SevenNet-0 (machine-learned potential) gives monoclinic Ni3Au2Ag3Sn4 (P2/m) a ΔE_f of -0.07 eV per atom.
Measurements on MnSi (P213) find a formation enthalpy of -14.48 kcal/mol (298 K). DFT-PBE predicts that B20 MnSi (P213) has a ΔE_f of -0.48 eV per atom.